Calculations on ZrAuIn(1 1 0) surface [F-43m] (20.4 Å thick layer) with r²SCAN+SOC (remark: doubtful: it includes the strain energy of another functional's geometry) yield a surface energy of 1.80 J/m².
Calculations on the (100) surface of BaIr2Sn2 [I4/mmm] (4.4 Å film) with BEEF-vdW (remark: doubtful: it includes the strain energy of another functional's geometry) yield a surface energy of 0.75 J/m².
With HSE03, we obtain for Ba3Mg2(1 0 1) surface [P4/mmm] (8.4 Å thick layer) (remark: doubtful: it includes the strain energy of another functional's geometry) a surface energy of 0.45 J/m².
Calculations on Sc3Se2S(1 0 0) surface [Immm] (9.4 Å thick layer) with SevenNet-0 (machine-learned potential) yield a surface energy of 0.80 J/m².
Calculations on Rb2CdF4(0 0 1) surface [I4/mmm] (6.9 Å thick layer) with PET-MAD-S 1.6 (machine-learned potential) yield a surface energy of 0.25 J/m².
With PBEsol, we obtain for Pb2Sn2SeTe3(0 1 0) surface [C2/m] (4.4 Å thick layer) a surface energy of 0.25 J/m².
With HSE03, we obtain for CoCu5Sn6(11-20) surface [R-3] (7.0 Å thick layer) (remark: doubtful: it includes the strain energy of another functional's geometry) a surface energy of 0.98 J/m².
With LDA, we obtain for the (11-20) surface of Y2SnC [R-3m] (5.4 Å film) (remark: doubtful: it includes the strain energy of another functional's geometry) a surface energy of 1.51 J/m².